| Formula | Space group | Case | Theory | Remark | Result |
|---|---|---|---|---|---|
| FePd2Cu | P4/mmm | (110) surface, 5.8 Å film | optPBE-vdW | doubtful | electron spin polarization in an energy window around E$_F$ -73.12 % |
| Ti3Ru2Sn3 | P-62m | (10-10) surface, 6.3 Å film | TM | - | density of states within about 0.2 eV of the Fermi energy 0.864 states/eV per atom |
| Ta$_2$AlC | R3m | neutral interstitial Ta, 28-atom cell, chemical potentials of the pure elements | HSE06 hybrid DFT | doubtful: it includes the strain energy of another functional's geometry | E$_{form}$ 3.2 eV |
| PbZrF$_6$ (lead hexafluorozirconate) | Cmme | (110) surface plane, d$_{slab}$ = 9.3 Å | HSE06 hybrid DFT | - | calculated electronic band gap 6.8 eV |
| Rb$_2$NaCrF$_6$ (110) | Fm$\bar{3}$m | d$_{slab}$ = 5.9 Å | DFT (PBEsol) | - | surface formation energy 0.5 J m⁻² |
| Y$_3$CuSiSe$_7$ | P6$_3$ | Sb on the Se site (site 2 of 3), substituted fraction x = 1/14 | r2SCAN meta-GGA | - | unit-cell edge length a 10.39 angstrom; c-axis lattice parameter 6.037 angstrom; mean distance between the dopant and the closest atom 2.501 angstrom; lattice volume change on a per-atom basis 1.545 % |
| MgCdSSe (010) | Cm | d$_{slab}$ = 8.3 Å | r2SCAN+D4 | - | valence band maximum below the vacuum level 6.4 eV |
| MoAs$_2$ (molybdenum diarsenide) | C2/m | - | r2SCAN meta-GGA | - | shortest interatomic distance 2.439 angstrom |
| Nb$_3$C$_2$ | R$\bar{3}$c | - | r2SCAN meta-GGA | - | unit-cell edge length a 5.476 angstrom; c-axis lattice parameter 15.04 angstrom; density 7.726 g cm⁻³; mean nearest-neighbor separation 2.172 angstrom; shortest interatomic distance 2.172 angstrom |
| YbNi$_4$As$_2$ | P4$_2$/mnm | - | r2SCAN meta-GGA | doubtful | density of states within about 0.4 eV of the Fermi energy 1.909 states/eV per atom |
| V$_3$W$_2$Al | P4/mmm | - | HSE06 hybrid DFT | - | density of states within about 0.2 eV of the Fermi energy 0.479 states/eV per atom |
| BaSrIn | - | (110) slab, ~14 Å thick, outermost Ba replaced by Na | HSE06 hybrid DFT | - | calculated electronic band gap 0.0 eV |